Simulation summary

At the MACE-MPA-0 (machine-learned potential) level, Sc4SnO2Se (P-6m2) shows a shear modulus (Hill average) of 57.78 GPa, a Young's modulus (Hill average) of 144.7 GPa, an elastic constant C11 of 173.3 GPa, an elastic constant C12 of 66.17 GPa, an elastic constant C13 of 62.53 GPa and an elastic constant C33 of 149.8 GPa.

According to PET-OMAD-S (machine-learned potential), SnGaAuS4 (I-4) has a shear modulus (Hill average) of 17.83 GPa, a Young's modulus (Hill average) of 45.91 GPa, an elastic constant C11 of 49.02 GPa, an elastic constant C12 of 23.75 GPa, an elastic constant C13 of 31.44 GPa and an elastic constant C33 of 57.46 GPa.